First-principles data

interstitial O near the interface of amorphous Al2O3 on amorphous SiO2, 2.6 Å into the amorphous Al2O3 from interface 1, bonded to 1 Al + 1 Si at charge +1, bonded to 1 Al + 1 Si at charge -2 by DFT-HSE06 (remark: one site in one model; shallow levels aren't counted; includes a wider rearrangement of the stack; the defect moves or rebonds away from this site; its depth differs with its charge) => q(EF = E_VBM), a-Al2O3 1 e, defect charge state with the Fermi level at the conduction band edge of amorphous Al2O3 -2 e